Task: estimate the HSE06 + one-dimensional multiphonon theory result for the Ga vacancy next to a Cd dopant on a Ga site in wurtzite GaN [#186] (total magnetic moment 0 μB for q = 0 and 1 μB for q = -1, metastable configuration at q = -1) (remark: the same atoms are lower as another defect; depends on where the coupling is taken; such values missed their lab check badly, and real capture can be far faster).
Answer: electron-capture cross section of the 0 charge state at 300 K, direct multiphonon process 3.1e-16 cm², electron-capture cross section of the 0 charge state at 150 K, direct multiphonon process 3.4e-16 cm², electron-capture cross section of the 0 charge state at 450 K, direct multiphonon process 3e-16 cm², nonradiative electron capture coefficient at 300 K, direct multiphonon emission, for a center initially in charge state 0 8.2e-09 cm³/s and Ea of the electron capture cross section around 300 K, defect initially in charge state 0 0.00 eV

Q: What does r2SCAN+rVV10 give for the reaction Hf-O + NH3 → Hf-NH2 + H-O of one molecule with one Hf-O bond in amorphous HfAl2O5 (at one 3.89 Å bond picked for a low transition state, with the attacked Hf bonded to 6 O, and the leaving O to 1 Al and 2 Hf at angles of 64°, 67° and 134° to the bond) (remark: barely checked against measurements; a learned potential made the glass; other bonds change too; probably about 0.2 eV too low, to judge by coupled cluster on molecules; the search is unsure in glasses with a metal; the attacked bond doesn't fully break; a higher saddle may lie on the way; counted from a lower form of the glass)?
A: The saddle-point energy (isolated molecule + pristine glass taken as zero) is -0.13 eV.

Task: estimate the r2SCAN-D4/SMD//B3LYP-D4 with 12 explicit outer waters result for the aqueous equilibrium [VO(OH)3] + C6H8O7 ⇌ [VO(C6H6O7)(OH)(H2O)] + H2O (ligand, in any protonation state: citrate) (remark: not checked against measurements, and ωB97M-V/SMD's mean absolute error on binding constants is 2.5 log units).
Answer: logarithmic equilibrium constant log K at 25 °C 4.0

Task: estimate the r2SCAN result for an O atom (bonded to 3 In and 1 Ga; 2.45 Å from the defect) at an O vacancy (charge +2; the missing O was bonded to 2 In and 2 Ga; nearest metals Ga at 2.0 Å, Ga at 2.1 Å, In at 2.6 Å, In at 2.7 Å and In at 3.6 Å) in amorphous InGaO_x (In/Ga = 3/1) (remark: such values missed their lab check; a learned potential made the glass).
Answer: ¹⁷O NMR quadrupolar coupling parameter C_Q 2.89 MHz and asymmetry parameter of the nuclear quadrupole interaction 0.73

Q: What does r2SCAN+rVV10 give for the reaction SiH4(g) → SiH3* + H* (dissociative adsorption; SiH3 goes to the As atom and H to the Ga atom) at two top atoms that face each other across a trough (bare Ga and bare As) on clean (110) face of GaAs (in-plane supercell area 1.35 nm²)?
A: The TS distance between the Si and As atoms that become bonded is 2.45 angstrom, the TS distance between the H and Ga atoms that become bonded is 1.64 angstrom, the TS bond length of the Si–H bond that is cleaved is 2.02 angstrom and the lower bound on ν‡ (imaginary mode, absolute value) is 125 cm⁻¹.

Q: What does r2SCAN+rVV10//rev-vdW-DF2 give for SiHCl3* → SiHCl2* + Cl* on O-precovered, Si-terminated tetragonal MoSi2(112) (12.1 O/nm²) (slab cell with a surface area of 1.24 nm²) (remark: not checked against measurements; the surface itself rearranges; the layer has a lower arrangement that the search missed; may include a further rebuilding of the surface)?
A: The energy of reaction with all species adsorbed separately is -0.06 eV.

Q: What does PBEsol ΔSCF on HSE06 geometries give for a Si atom (bonded to 3 O at 1.59 Å and 1 Cl at 2.12 Å; bonded to the added Cl; 1.8 Å into the amorphous SiO2 from the interface) at an O vacancy with added Cl (charge +1; 0.4 Å into the amorphous SiO2 from the interface) in a stack of amorphous SiO2 on amorphous InGaZnO4 (model 2) (remark: atoms' shifts narrowly missed their lab check; one small model of the interface; includes a wider rearrangement of the stack; the frozen core made Si's shifts 12% too large in test molecules)?
A: The Si 2p chemical shift from the average binding energy in the bulk-like region of the amorphous SiO2 in the absence of the defect is 0.85 eV, the Si 2p binding energy shift due to initial-state effects, relative to the line averaged over the interior of the amorphous SiO2 before the defect is introduced is 1.19 eV and the Si 2p CLS, screening part (ref. mean line inside defect-free a-SiO2) is -0.34 eV.

Q: What does r2SCAN+rVV10 give for the reaction Sn-O + HCl → Sn-Cl + H-O of one molecule with one Sn-O bond in SnO2 with an amorphous structure (representative scissile bond of 2.05 Å, attacked Sn center 6-fold coordinated by O, departing O 3-fold by Sn, angled 102° and 130° from that bond) (remark: this method missed its lab check on reaction energies; a learned potential made the glass; other bonds change too; the search is unsure in glasses with a metal; the molecule falls apart with no barrier; includes a lasting rearrangement of the glass)?
A: The reaction Gibbs energy at 25 °C and 1 bar partial pressure of each gas is 2.69 eV, the reaction Gibbs energy at 400 °C and 1 bar partial pressure of each gas is 3.31 eV and the reaction Gibbs energy at 900 °C and 1 bar partial pressure of each gas is 4.13 eV.

Task: estimate the LAK on r2SCAN geometries result for an H atom (neighbours In at 1.84 Å (which has 5 O), In at 2.00 Å (5 O); nearest O at 2.66 and 2.83 Å) at an O vacancy holding one H (charge +1; as H on metal; the missing O was bonded to 3 In; nearest metals In at 2.1 Å, In at 2.2 Å, In at 2.9 Å, In at 3.7 Å and In at 3.7 Å) in amorphous phase of In-Ga-Zn-O with 4:1:1 cation stoichiometry (remark: such values missed their lab check, which had only other elements; a learned potential made the glass; the sign means little, as η is near 1).
Answer: ²H quadrupole coupling constant C_Q 0.040 MHz and asymmetry parameter of the nuclear quadrupole interaction 0.88

Q: What does HSE06 on r2SCAN+rVV10 geometries give for H-MoTe2 (one layer) on a polar CuBiP2S6 monolayer substrate (√3×√3 on 1×1 cells, rotated by 30°, the polar layer strained to fit, the polar layer's dipole away from H-MoTe2, which lies on its side without the Cu) (remark: not checked against measurements)?
A: The valence band maximum relative to the vacuum above, at Γ in the supercell's folded zone is -5.217 eV, the layer 1 character of the valence-band maximum (bottom layer = 1) is 0.00 %, the layer 2 character of the valence-band maximum (bottom layer = 1) is 100 %, the conduction band minimum relative to the vacuum above (at K in the supercell's folded zone) is -3.803 eV, the CBM weight on layer 1 from the bottom is 90 % and the CBM weight on layer 2 from the bottom is 10 %.

Q: What does rev-vdW-DF2 give for SiH3N(CH3)2(ads) → SiH2N(CH3)2(ads) + H(ads) on Mo3Si(110) (Si termination, Mo precoverage 17.7 nm⁻²) (slab cell with a surface area of 1.35 nm²) (remark: this method missed its lab check on clean surfaces' barriers; the saddle is mainly another motion than the bond's breaking)?
A: The ETS relative to the gas-phase reactant is -3.15 eV and the transition-state destabilisation relative to the clean surface, both energies referenced to the gas (positive = less stable) is -1.02 eV.

Task: estimate the RPBE//rev-vdW-DF2 result for the reaction Ti(CH3)* → Ti(CH2)* + H* on Si/Ti-terminated Ti5Si3(0001) (remark: the program warned about an electronic state).
Answer: activation energy from the adsorbed reactant 0.99 eV

Task: estimate the LDA result for polar orthorhombic Hf0.5Zr0.5O2 (space group 29) with a cation-site Sn fraction of 6.25% ((111) thin film under -2% biaxial strain, one quasirandom Hf15Zr15Sn2O64 supercell) (remark: not checked against measurements).
Answer: cell parameter a 5.155 angstrom, b-axis lattice parameter 4.959 angstrom and c-axis lattice parameter 4.982 angstrom

Task: estimate the r2SCAN on HSE06 geometries result for a Sc dopant on a Mg site in B1 MgO (charge 0, spin 1/2, about D4h symmetry, nucleus: O with 5 Mg at 2.08 to 2.13 Å and 1 Sc at 2.14 Å, 2.14 Å from the atom with the most spin, mean of 2 alike) (remark: a mean over unlike nuclei or directions; another electronic state than HSE06's; not a gapped ground state in this method).
Answer: ¹⁷O quadrupole coupling constant 0.61 MHz and net spin within the atom's Voronoi cell 0.036 electrons

Task: estimate the HSE06 ΔSCF on r2SCAN geometries result for an In atom (with a share of the trapped electrons; neighbours O at 2.07, 2.13 and 2.21 Å; nearest metal In at 2.84 Å; 1.78 Å from the defect) at an O vacancy with one H 4.2 Å away (charge -1; as H on metal; the missing O was bonded to 2 In and 1 Zn; the metals nearest to the vacant site are In at 1.6 Å, In at 1.8 Å, Zn at 2.2 Å, Zn at 2.6 Å and In at 3.4 Å) in amorphous InGaZnO4 of low density (5.24 g/cm³) (remark: not checked against measurements; a learned potential made the glass; metals trap two of the electrons, and in HSE06 such forms are almost never as stable as charge +1; without the cell's charged background, about 0.2 eV higher per unit of positive charge).
Answer: indium 3d core-level binding energy minus its mean value in the film without defects -0.17 eV

Task: estimate the RPBE on r2SCAN geometries result for Pd_Hf substitutional defect in amorphous Hf41Si11N48 (sample mean, one value per site) (remark: not checked against measurements; a learned potential made the glass; some hops don't start from their lowest state; only 1 site gave a value; sites were chosen for an easy hop of the host's atom).
Answer: binding energy to a neighboring Hf vacancy (positive = attractive) -1.08 eV

Task: estimate the r2SCAN+rVV10 result for the reaction O-GaMe2* + MeNH2 → O-GaMe(NHMe)* + CH4 (co-reactant's ligand exchange; following O-H* + GaMe3 → O-GaMe2* + CH4; the grafted Ga is bonded to one O and one OH of the surface) on α-cristobalite SiO2(101) with a single-silanol density of 4.9 nm⁻² (A_cell = 1.63 nm²) (remark: this method missed its lab check on barriers).
Answer: ΔE‡ relative to the adsorbed reactants 1.29 eV, energy of the activated complex with the isolated reactants taken as zero 0.09 eV and ΔE‡_rev (adsorbed products → TS) 0.49 eV

Q: What does HSE06 give for In-doped wurtzite ZnO with In on 8.33% of cation sites and charge-compensating vacancies on 4.17% of cation sites (stress-free, Zn42In4O48 SQS supercell, one configuration) (remark: not checked against measurements)?
A: The ε⊥^S (static, E ⊥ c) is 8.25 and the static dielectric constant parallel to c at constant strain, ε∥^S is 11.45.

Task: estimate the r2SCAN + harmonic transition-state theory result for an extra O atom in amorphous WSi2 (mean over cells, no tunneling) (remark: not checked against measurements; the glass itself settled at a site, which makes this unsure; the glass itself settled at a saddle, which makes this unsure; for H in metallic glasses such barriers are mostly above the measured ones; a learned potential made the glass; may be off by several orders of magnitude).
Answer: log₁₀ D (D in m²/s) at 25 °C -50.3, log₁₀ D (D in m²/s) at 100 °C -41.5 and log₁₀ D (D in m²/s) at 400 °C -26.0

Task: estimate the r2SCAN+rVV10 result for the reaction BH2* → BH* + H* (decomposition of an adsorbed fragment; the group's H moves to a surface C atom that is bonded to its site) at two bonded surface atoms (C-BH2 and bare C) on diamond(110) with H covering the rest of the surface (A_cell = 1.07 nm²) (remark: other bonds change too; the surface rearranged as it relaxed).
Answer: ΔE_ZPE for the activation barrier -0.07 eV and zero-point correction to the reaction energy 0.06 eV

Task: estimate the RPBE//rev-vdW-DF2 result for the reaction Ni(dmap)2* → Ni(CH3N(CH3)CH2C(CH3)O)(dmap)* + H* on Ni/Si-terminated NiSi(111) precovered with 2.6 H per nm² (1.54 nm² cell, dmap: 1-dimethylamino-2-propoxide) (remark: the layer rearranges into a higher form than its reference, and a lower one may exist; the clean surface was searched harder than the layer).
Answer: transition-state destabilisation relative to the clean surface, both energies referenced to the gas (positive = less stable) 0.79 eV

Q: What does r2SCAN give for a Sr dopant on a La site next to a Hf dopant on a La site in hexagonal La2O3 [#164] (lowest formation energy configuration for each q) (remark: not checked against measurements)?
A: The (0/-) thermodynamic transition level above the valence band edge is 4.01 eV, the pressure derivative of the (0/-1) level position above the valence-band maximum is 16 meV/GPa and the pressure coefficient of the depth of the (0/-1) charge transition level below the conduction band edge is -14 meV/GPa.

Q: What does r2SCAN give for antisite Si on the Hf sublattice next to a N dopant on an O site in zircon-type HfSiO4 (charge state -1) (remark: such values missed their lab check)?
A: The initial-state ΔEB(O 1s) w.r.t. perfect crystal (one atom at r = 3.3 Å from defect center, higher-valued of 2 site types at this r) is -0.39 eV and the initial-state EB(defective) − EB(pristine) for O 1s, averaged over 2 atoms 3.6 Å from the defect center is -0.42 eV.

Q: What does PBEsol at r2SCAN's lattice give for the H interstitial in cubic BAs [#216] (charge -1, C3v symmetry, local vibrational mode: the highest of 4, mainly a stretch of B-H)?
A: The ω_harm (64-site cell, 1 k-point) is 2171 cm⁻¹.